Calculated properties

Task: estimate the HSE06@PBE result for a sheet of Ga2SeS (+4.5% biaxial strain in its plane) (remark: doubtful).
Answer: ionization potential (IP) 6.21 eV

Task: estimate the r2SCAN result for LiAg3Ir2O6 (C2/m) ([010] axis strained uniaxially by -1%).
Answer: net magnetic moment μ 0.17 μB/atom

Task: estimate the PBE result for GePb2O6 (C2).
Answer: volumetric mass density 7.753 g/cm³, mean NN distance 1.958 Å, a-axis lattice constant 10.41 Å, lattice parameter b 4.193 Å, c lattice constant 5.994 Å and angle β between the conventional lattice vectors a and c 107.3 deg

Task: estimate the HSE06@PBE result for ordered W0.5Mo0.5O3 (Amm2).
Answer: theoretical smallest valence-to-conduction band gap at the same k-point 2.514 eV